Calculated properties

According to r2SCAN+rVV10, a (001)-oriented orthorhombic bismuth cobaltite surface (Pnma, no. 62) (10.6 Å film) (remark: doubtful: the cell isn't fully relaxed) has a surface energy of 1.33 J/m2. At the PET-OMat-S (machine-learned potential) level, a (110)-oriented tetragonal Al5CoCu2Ni2 surface (P4mm, no. 99) (8.2 Å film) shows a surface energy of 1.37 J/m2. According to PET-OMat-S (machine-learned potential), a (110)-oriented tetragonal FePd4Pt4 surface (I4/mmm, no. 139) (11.6 Å film) has a surface energy of 1.62 J/m2. At the BEEF-vdW level, a (010)-oriented monoclinic Ag2Se4Tl2U surface (C2/m, no. 12) (8.3 Å film) (remark: doubtful: it includes the strain energy of another functional's geometry) shows a surface energy of 0.48 J/m2. According to PET-OMat-S (machine-learned potential), a (010)-oriented orthorhombic In3IrRh2 surface (Cmmm, no. 65) (6.6 Å film) has a surface energy of 1.08 J/m2. According to HSE06 hybrid DFT, a (100)-oriented tetragonal Al4Cu2Ir2Ru surface (I-4m2, no. 119) (6.1 Å film) (remark: doubtful: it includes the strain energy of another functional's geometry) has a surface energy of 0.53 J/m2. According to GGA-PBEsol, a (110)-oriented tetragonal AuRu4Sc5 surface (P4/mmm, no. 123) (9.1 Å film) has a surface energy of 1.97 J/m2. According to PET-OMAD-S (machine-learned potential), a (10-10)-oriented rhombohedral Mg3Rh4Ti surface (R-3m, no. 166) (5.0 Å film) has a surface energy of 2.00 J/m2. At the TM level, a (111)-oriented cubic tantalum dihydride surface (Fm-3m, no. 225) (5.2 Å film) shows a surface energy of 1.41 J/m2. At the HSE12 level, a (10-10)-oriented NiAs-type aluminum phosphide surface (9.3 Å film) (remark: doubtful: it includes the strain energy of another functional's geometry) shows a surface energy of 1.22 J/m2. At the GGA-PBEsol level, a (100)-oriented tetragonal Ba2FO3Y surface (P4/nmm, no. 129) (6.5 Å film) shows a surface energy of 0.70 J/m2. At the r2SCAN meta-GGA level, the (001) surface of Sc2NiAl4Si2 (I4/mmm) (9.3 Å film) shows a surface energy of 1.27 J/m2. At the HSEsol level, a (110)-oriented tetragonal Ir4MgSc5 surface (P4/mmm, no. 123) (8.9 Å film) (remark: doubtful: it includes the strain energy of another functional's geometry) shows a surface energy of 1.90 J/m2. According to r2SCAN meta-GGA, the (11-20) surface of BeCdSSe (P3m1) (9.5 Å film) has a surface energy of 0.02 J/m2. At the BLYP level, a (001)-oriented lacunar spinel GeSe8V4 surface (10.0 Å film) (remark: doubtful: it includes the strain energy of another functional's geometry) shows a surface energy of -0.07 J/m2. According to r2SCAN+SOC, the (311) surface of Pd (Fm-3m) (3.5 Å film) (remark: doubtful: it includes the strain energy of another functional's geometry) has a surface energy of 1.75 J/m2. In experiments on Pd (fcc, Fm-3m), the mean surface energy is 2.1 J/m².